First-principles data

| formula | case | functional | remark | result |
|---|---|---|---|---|
| one Ga atom on free-standing monolayer 1T-PtSe2 with one Pt vacancy | - | RPBE on r2SCAN+rVV10 geometries | the same calculation in r2SCAN+rVV10 missed its lab check | energy at the top of the pass-through barrier, relative to the atom far from the sheet -1.39 eV; energy change from an adatom on the pristine sheet to the transition state for crossing the sheet -0.18 eV |
| one Cs atom on a substrate-free GaSe single layer with an isolated Se vacancy in the uppermost Se plane | - | rev-vdW-DF2 on r2SCAN+rVV10 geometries | the same calculation in r2SCAN+rVV10 missed its lab check; may not be converged | energy at the top of the pass-through barrier, relative to the atom far from the sheet 2.22 eV; energy change from an adatom on the pristine sheet to the transition state for crossing the sheet 3.67 eV |
| one O atom on free-standing graphene with a four-atom hole (one C and its three neighbours) whose 6 rim atoms each carry one H | - | r2SCAN+rVV10 | r2SCAN+rVV10 missed the one such barrier measured | ΔE from the free atom to the saddle point for through-sheet diffusion -1.75 eV; energy relative to ½ O2 at the transition state for passing through 1.06 eV; energy at the highest point of the path through the sheet, relative to an adatom on the pristine sheet 0.04 eV |
| Ca adatom on a free-standing 1T-HfS2 monolayer containing a single top-layer S vacancy | - | rev-vdW-DF2 on r2SCAN+rVV10 geometries | the same calculation in r2SCAN+rVV10 missed its lab check | energy at the top of the pass-through barrier, relative to the atom far from the sheet -0.30 eV; energy change from an adatom on the pristine sheet to the transition state for crossing the sheet 3.17 eV |
| 1T-HfSe2 monolayer, free-standing, with adjacent upper-face and lower-face Se vacancies at minimum separation and one Y atom | - | HSE06+rVV10 on r2SCAN+rVV10 geometries | the same calculation in r2SCAN+rVV10 missed its lab check; may not be converged; the empty opening is metastable | energy at the top of the pass-through barrier, relative to the atom far from the sheet -3.26 eV; energy change from an adatom on the pristine sheet to the transition state for crossing the sheet 0.88 eV |
| one Ca adatom on free-standing monolayer 1T-PtSe2 with one Pt vacancy | - | HSE06+rVV10 on r2SCAN+rVV10 geometries | the same calculation in r2SCAN+rVV10 missed its lab check; the atom pulls one of the sheet's from its place | energy at the top of the pass-through barrier, relative to the atom far from the sheet -3.42 eV; energy change from an adatom on the pristine sheet to the transition state for crossing the sheet -0.73 eV |
| one Hf atom on a substrate-free GaSe single layer with an isolated Se vacancy in the uppermost Se plane | - | rev-vdW-DF2 on r2SCAN+rVV10 geometries | the same calculation in r2SCAN+rVV10 missed its lab check; the highest hop lies on one face, not in the crossing | energy at the top of the pass-through barrier, relative to the atom far from the sheet -2.47 eV; energy change from an adatom on the pristine sheet to the transition state for crossing the sheet -1.44 eV |
| lone S atom on monolayer h-BN (free-standing) with an SW (5-7-7-5) defect | the relaxed defect's two sides differ, and one is called the upper | RPBE-D3(0) on r2SCAN+rVV10 geometries | r2SCAN+rVV10 missed the one such barrier measured; bonds of the sheet break open; new bonds form within the sheet; leaves out a step that changes one of the sheet's bonds; the atom heals the defect; partly strain, at r2SCAN+rVV10's lattice constant | ΔE from the free atom to the saddle point for through-sheet diffusion -1.37 eV; energy at the highest point of the path through the sheet, relative to an adatom on the pristine sheet -0.65 eV |
| one C atom on free-standing single-layer 1H-MoS2 with an opposite-face S divacancy of minimal separation | - | r2SCAN+rVV10 | r2SCAN+rVV10 missed the one such barrier measured | ΔE from the free atom to the saddle point for through-sheet diffusion -7.55 eV |
| single P atom interacting with a perfect free-standing monolayer of 1H-MoS2 | - | RPBE-D3(0) on r2SCAN+rVV10 geometries | r2SCAN+rVV10 missed the one such barrier measured; partly strain, at r2SCAN+rVV10's lattice constant | ΔE from the free atom to the saddle point for through-sheet diffusion 2.40 eV |
| one S atom on free-standing graphene with a single C vacancy whose 3 rim atoms are replaced by N | - | rev-vdW-DF2 on r2SCAN+rVV10 geometries | r2SCAN+rVV10 missed the one such barrier measured; bonds of the sheet break open; partly strain, at r2SCAN+rVV10's lattice constant | ΔE from the free atom to the saddle point for through-sheet diffusion 0.50 eV; energy at the highest point of the path through the sheet, relative to an adatom on the pristine sheet 1.34 eV |
| single fluorine atom on an unsupported h-BN monolayer missing one nitrogen atom | the relaxed defect's two sides differ, and one is called the upper | r2SCAN+rVV10 | r2SCAN+rVV10 missed the one such barrier measured | ΔE from the free atom to the saddle point for through-sheet diffusion -3.23 eV; energy relative to ½ F2 at the transition state for passing through -2.39 eV; energy at the highest point of the path through the sheet, relative to an adatom on the pristine sheet -1.61 eV |
| single Mo atom on freestanding 1H-MoS2 monolayer with two adjacent S column vacancies (four S atoms missing) | - | HSE06+rVV10 on r2SCAN+rVV10 geometries | the same calculation in r2SCAN+rVV10 missed its lab check | energy at the top of the pass-through barrier, relative to the atom far from the sheet -3.50 eV; energy change from an adatom on the pristine sheet to the transition state for crossing the sheet -2.29 eV |
| one O atom on isolated single-sheet h-BN with a divacancy defect | - | r2SCAN+rVV10 | not checked against measurements; roughly relaxed, and needn't be a minimum or a saddle | E − E_free atom with the atom fixed at the bottleneck of the widest channel -7.90 eV |
| isolated Cs atom on substrate-free 1H-NbS2 single layer with a through-thickness S divacancy, one S atom missing from each face at the same lateral site | - | r2SCAN+rVV10 on rev-vdW-DF2 geometries | this method missed its lab check; noisy, as this method makes the sheet falsely magnetic | energy at the top of the pass-through barrier, relative to the atom far from the sheet 1.06 eV; energy change from an adatom on the pristine sheet to the transition state for crossing the sheet 4.93 eV |
| single S atom on free-standing single-layer 1H-WSe2 with a monovacancy in the upper Se plane | - | RPBE-D3(0) on r2SCAN+rVV10 geometries | r2SCAN+rVV10 missed the one such barrier measured; bonds of the sheet break open; partly strain, at r2SCAN+rVV10's lattice constant | ΔE from the free atom to the saddle point for through-sheet diffusion 0.70 eV; energy at the highest point of the path through the sheet, relative to an adatom on the pristine sheet 2.38 eV |
| one C atom on free-standing graphene with a divacancy whose 4 rim atoms are replaced by N and O in turn | - | r2SCAN+rVV10 | not checked against measurements; roughly relaxed, and needn't be a minimum or a saddle | E − E_free atom with the atom fixed at the bottleneck of the widest channel -1.46 eV |
| one Cl atom on free-standing single-layer 1H-WS2 with an opposite-face S divacancy of minimal separation | - | RPBE-D3(0) on r2SCAN+rVV10 geometries | r2SCAN+rVV10 missed the one such barrier measured; bonds of the sheet break open; partly strain, at r2SCAN+rVV10's lattice constant | ΔE from the free atom to the saddle point for through-sheet diffusion 1.11 eV; energy relative to ½ Cl2 at the transition state for passing through 2.41 eV; energy at the highest point of the path through the sheet, relative to an adatom on the pristine sheet 1.95 eV |